crystal  symmetry  case  functional  remark  result
dissociative ionization of gas-phase SiCl2(OH2) by electron impact to give SiCl(OH2)⁺ + Cl + 2e⁻  -  -  PBE0-D3(BJ)//ωB97X-D3(BJ)  not checked against measurements  thermochemical threshold energy at 0 K 10.76 eV
single N-for-O substitution in an amorphous oxide with cation composition In:Ga:Zn = 10:1:1  -  O site, first coordination shell in the undefected structure: 3 In at 2.07, 2.10, 2.16 Å  HSE06 (relaxed in HSE06)  a learned potential made the glass; not checked against measurements, and a related check on crystals missed; one site in one model  reaction energy of filling the O vacancy (negative if favourable) (from ½N2, charge 0 when empty and -1 when filled, Fermi level at the conduction band minimum) 1.56 eV
bare Rh(111) surface  -  C atom (bonded to 3 H and Si; one of 2 alike) of intact adsorbed SiMe2(NMe2)2, adsorbate coverage of 1.01 per nm²  r2SCAN ΔSCF on r2SCAN+rVV10 geometries  not checked against measurements; the hole is probably overscreened in this small cell  core-level C 1s binding-energy shift (relative to C bonded to 3 H and Si in gaseous SiMe2(NMe2)2, after adding the adsorbate-free surface's work function) 0.05 eV; final-state (screening) part of the C 1s shift (relative to C bonded to 3 H and Si in gaseous SiMe2(NMe2)2, after adding the adsorbate-free surface's work function) -2.13 eV
CoCl2(10-14) surface  -  ligand transfer Cl* + HCOOH → HCOO* + HCl, which hands HCOO to a top Co atom (originally bonded to 5 Cl), 1.49 nm² supercell  RPBE//r2SCAN+rVV10  not checked against measurements  adsorption energy before reaction (negative if bound) -0.23 eV; reaction energy (from the separated reactants to the separated products) 0.47 eV; reaction energy (from the separated reactants to the adsorbed products, before desorption) 0.81 eV; desorption energy of the gaseous product -0.34 eV; reaction energy (from the separated reactants to the separated products, in the surface's lowest form found) 0.54 eV
AlH2I on the Al-terminated (110) surface of Al3Ti  -  -  r2SCAN+rVV10//rev-vdW-DF2  the same calculation in rev-vdW-DF2 missed its lab check  adsorption energy (negative if bound) -2.28 eV; formation energy (against Al(s), HI(g) and H2(g)) -2.27 eV
hydroxylated m-HfO2(-111) surface (OH coverage: 2.3 nm⁻² terminal, 2.3 nm⁻² bridging)  -  band of the skeletal bend at Hf bonded to six O (mixed with the skeletal bend at Mo bonded to five C and O; skeletal bend at Hf bonded to seven O; one mode per cell) at the reacting site after the step Mo(CO)6 → Mo(CO)5* + CO, 1.3 nm² surface cell  GGA-PBEsol  such values missed their lab check in r2SCAN+rVV10; the product may have lower forms; less sure, as it couples to atoms that were held  harmonic wavenumber 427 cm-1
tetragonal PbTiO3  P4mm  Cl on O's site, on the 1b site with 1 Ti neighbours at a mean 1.76 Å  DD-RSH-CAM  this method missed its lab check on levels  zero phonon line (hole capture at charge 0) 2.33 eV; relaxation energy (hole capture at charge 0) 0.99 eV; mean phonon energy (hole capture at charge 0) 84 meV; lower bound on the Huang Rhys factor (hole capture at charge 0) 11.8; classical barrier to nonradiative capture (hole capture at charge 0) 0.45 eV; emission peak if radiative (hole capture at charge 0) 1.34 eV
Ta  Im-3m  free-standing 1.52 nm diameter [100] nanowire, 33 atoms per repeat  PBEsol + non-self-consistent spin-orbit coupling on rescaled r2SCAN geometries  a slightly lower magnetic state may exist  density of states at the Fermi level 1.21 states/(eV atom)
the gas-phase reaction GeH3Me → GeH2 + CH4  -  -  PBE0-D3(BJ)  not checked against measurements  reaction enthalpy at 298 K 139.1 kJ/mol; reaction entropy at 298 K and 1 bar 138 J/(mol K)
F2 adsorbed on bare Si0.5Ge0.5(100), with buckled dimers (p(2×2))  -  coverage 0.82 per nm², reacted: split into 2 × F (on Si), 1 F-F bond opened  ωB97M-V//r2SCAN+rVV10  the same calculation in r2SCAN+rVV10 missed its lab check; one random arrangement of the alloy  reactive adsorption energy from the gas (negative if exothermic) -9.33 eV
α-cristobalite SiO2(101) slab with single (Q3) silanols at a coverage of 4.9 nm⁻²  -  C atom (in C3H7Cl2HfO; bonded to H, O and 2 C) of the adsorbed product of the step O-HfCl3* + iPrOH → O-HfCl2(OiPr)* + HCl (earlier: HfCl4 binds at O-H and loses Cl as HCl), adsorbate coverage of 0.61 per nm²  r2SCAN+rVV10  the product may have lower forms  bond length C-H 1.10 Å; bond length C-O 1.42 Å; bond length C-C 1.52 Å; height above the adsorbate-free surface's top heavy atom 2.8 Å
non-crystalline InGaZnO4  -  Ga atom (bonded to 5 O; 3.93 Å from the defect) at interstitial H (charge -1; as a hydroxyl; nearest metals In at 2.5 Å, Ga at 2.6 Å, Ga at 2.7 Å, In at 2.8 Å and Ga at 2.9 Å)  r²SCAN  not checked against measurements; a learned potential made the glass; metals trap two of the electrons, and in HSE06 such forms are almost never as stable as charge +1; without the cell's charged background, about 0.2 eV higher per unit of positive charge; with the core hole its sign may differ  initial-state Ga 1s binding-energy shift (relative to its element's mean in the defect-free film) -0.15 eV; initial-state Ga 1s binding-energy shift (relative to the same atom without the defect) 0.10 eV